| Formula | Case | Theory | Remark | Result |
|---|---|---|---|---|
| α-cristobalite SiO₂(101) with OSiMe3 and OH coverages of 2.4 and 2.4 nm⁻² | O atom (in a molecule with no bond to the surface; bonded to H and O; donating an H bond to O; one of 2 alike) of intact adsorbed H2O2, coverage = 0.61/nm2 | r2SCAN ΔSCF on r2SCAN+rVV10 geometries | not checked against measurements; one of several forms of this termination; at best metastable, as a reacted form is lower | ΔEIS(O 1s) relative to O bonded to H and O in gaseous H₂O₂ -0.76 eV |
| clean anatase TiO₂(101) | O atom (bonded to N) of intact adsorbed N2O, coverage = 0.86/nm2 | r2SCAN ΔSCF on r2SCAN+rVV10 geometries | - | initial-state term of ΔEB(O 1s) relative to the substrate line 2.94 eV |
| a-La₂O₃ on a-HfO₂ | O atom (bonded to 3 La at 2.26 to 2.37 Å; 3.8 Å from the defect's centre; 6.2 Å into the amorphous La2O3 from the interface) at an O vacancy (charge +1; spin moment 1 μB; 3.5 Å into the amorphous La2O3 from the interface) in a stack | PBEsol ΔSCF on HSE06 geometries | atoms' shifts narrowly missed their lab check; one small model of the interface | O 1s initial-state shift with respect to the average binding energy in the interior of the amorphous La₂O₃ without the defect -0.12 eV; final-state contribution to the O 1s core-level shift relative to the mean line inside defect-free amorphous La₂O₃ -0.06 eV |
| HfO₂ with an interfacial layer of SiO₂ on Si₀.₇₅Ge₀.₂₅(001) strained to match silicon | O atom (bonded to 2 Si at 1.61 to 1.64 Å with an angle of 132°; 4.2 Å from the defect's centre; 0.8 Å into the amorphous SiO2 from the Si0.75Ge0.25/SiO2 interface at the channel's upper face) at a Si vacancy with added 2 H (charge -1; spin moment 1 μB; 2.5 Å into the Si0.75Ge0.25 from the Si0.75Ge0.25/SiO2 interface at the channel's upper face) in a stack | PBEsol ΔSCF on HSE06 geometries | atoms' shifts narrowly missed their lab check; one small model of the interface; the alloy is an ordered stand-in | initial-state ΔEB of O 1s relative to the mean line in amorphous SiO₂ on the channel's upper surface without the defect -0.22 eV; final-state effect on the O 1s core-level shift relative to the mean O 1s line of pristine amorphous SiO₂ on the channel's upper face -0.48 eV |